At the DFT-HSE06 level, the (100) surface plane of SnGeTe2 (Pnma, #62) (outermost layer half a plane of Te, subsurface Ge, Sn, half a plane of Te, 2 Te, Sn, Ge, Ge, Sn, 2 Te and 2 Te, from the bulk band edges) shows an ionisation energy of 4.90 eV. At the r2SCAN+rVV10 level, the (310) surface of K2AuSb (Cmcm) (ending in half a plane of K over Sb, half a plane of K and 2 Au, from the bulk band edges) shows an ionisation energy of 2.21 eV. At the DD-RSH-CAM level, a substitutional aluminum impurity at the beryllium site in BeCdTe2 (I-42d, #122) shows a (-/+) level relative to the valence band maximum of 2.45 eV and a (-/+) level's depth below the conduction band minimum of 0.56 eV. At the r2SCAN on a learned potential's paths level, sodium vacancy hopping in NBBF (NaBe2(BO3)F2) (C2, #5) (ion charge: 1, path: the easiest) shows an activation energy for migration of 0.71 eV. At the r2SCAN with HSE06 band edges level, N on Ga's site in CuAu-ordered GaAlN2 (P-4m2) shows a (2-/-) level's depth below the conduction band minimum of 0.24 eV. At the DFT-r2SCAN level, the (111) surface plane of Th6Mn23-type Fe23Zr6 (Fm-3m, #225) (outermost layer 3 Fe, subsurface 3 Zr) shows an E_vac − E_F of 3.85 eV. At the DFT-r2SCAN level, the (110) surface plane of Nb4Sr3O12 (Im-3, #204) (outermost layer half a plane of O, subsurface 2 O and Sr2Nb2O2 and, on the other side, outermost layer half a plane of O, subsurface O) shows an avg. surface energy γ_s of 1.51 J m⁻² and an average tensile surface stress (τ_11 + τ_22)/2 of 0.3 N/m. At the DFT-HSE06 level, a vacancy on the aluminum sublattice in AlGaO3 (R32, #155) shows a zero-phonon line for electron capture in charge state -2 of 4.01 eV, a relaxation energy E_rel (electron capture, initial charge -2) of 1.39 eV, a mean energy of the phonons coupled to electron capture by a center of charge -2 of 67 meV, a S (Huang–Rhys, lower bound) for e⁻ capture at q = -2 of 20.7, a classical activation energy for non-radiative electron capture by a centre of charge -2 of 1.24 eV and a peak photon energy emitted if electron capture by the -2 charge state is radiative of 2.62 eV. At the r2SCAN with HSE06 band edges level, interstitial Cu in BeO (P42/mnm) (remark: further charges may be stable) shows a zero-phonon line for electron capture in charge state +2 of 6.39 eV, a relaxation energy E_rel (electron capture, initial charge +2) of 1.47 eV, a mean energy of the phonons coupled to electron capture by a center of charge +2 of 94 meV, a classical activation energy for non-radiative electron capture by a centre of charge +2 of 4.10 eV, a peak photon energy emitted if electron capture by the +2 charge state is radiative of 4.92 eV and a FWHM at 300 K of the luminescence from electron capture by a centre of charge +2 of 0.90 eV. According to DFT-r2SCAN, migration of the Ga_Al–V_Al pair in zinc-blende aluminum arsenide (F-43m, #216) (3- charge state) has a 3D migration barrier of 1.91 eV and a highest transition state energy for dopant hopping of 1.91 eV. According to DFT-r2SCAN, the (010) surface plane of Ti3Ba4O10 (Fmm2, #42) (outermost layer BaO, subsurface TiO2, from the bulk band edges) has an ionisation energy of 3.26 eV. According to DFT-r2SCAN, the (110) surface plane of Zn2AuPd (P4/mmm, #123) (outermost layer Zn2AuPd, subsurface Zn2AuPd) has an isotropic surface stress f (tensile positive) of 2.8 N/m.